Simulation summary

We ran r²SCAN on BiZrIrO<sub>6</sub> [P-31c, no. 163] and found that its iridium 5d occupation number per atom is 6.4, its centre of gravity of the occupied Ir 5d states with respect to the Fermi energy is -4.52 eV, its oxygen 2p occupation number per atom is 4.9 and its centre of gravity of the occupied O 2p states with respect to the Fermi energy is -3.96 eV.